formula  symmetry  case  method  remark  surface energy per unit area [J/m^2]  experiment
Li3PS2Se2  P-421m  (100) surface, 15.4 Å film  WC  doubtful: it includes the strain energy of another functional's geometry  0.24  -
HfTiN  Pmn21  (100) surface, 7.8 Å film  PET-OMat-S (machine-learned potential)  -  2.27  -
RuGe(1 1 0) slab  Pm$\bar{3}$m, No. 221  8.5-Å-thick slab  DFT (PBEsol)  -  1.59  -
TiSe  Pnma  (100) surface, 16.0 Å film  RPBE  doubtful: it includes the strain energy of another functional's geometry  1.20  -
AlInCu$_2$O$_4$(10$\bar{1}$0) slab  P$\bar{3}$m1, No. 164  10.8-Å-thick slab  PBE+U+D3(BJ)  doubtful: it includes the strain energy of another functional's geometry  0.82  -
alpha-quartz BeF$_2$(0001) slab  -  5.3-Å-thick slab  DFT (PBE)  -  0.77  -
rutile VO2  P42/mnm  (100) surface, 11.3 Å film  DFT (PBEsol)  -  0.70  -
AlSc$_3$N$_4$(11$\bar{2}$0) slab  R$\bar{3}$m, No. 166  4.7-Å-thick slab  PET-OMat-S (machine-learned potential)  -  2.80  -
Ag$_3$Sb(1 0 0) slab  Pmmn, No. 59  9.8-Å-thick slab  optB88-vdW  doubtful: it includes the strain energy of another functional's geometry  0.68  -
CdO  Fm-3m  (001) surface, 9.6 Å film  DFT (PBEsol)  doubtful: it includes the strain energy of another functional's geometry  0.75  CdO (Fm-3m): mean surface energy = 0.5 J/m² (rough surface enthalpy from heat of dissolution of powder, heat of solution calorimetry)
NbTiGe$_2$Si$_2$(1 1 0) slab  F222, No. 22  4.2-Å-thick slab  DFT (PBEsol)  -  1.55  -
MnP-type NiSi  Pnma  (001) surface, 11.3 Å film  DFT (PBE)  -  1.89  -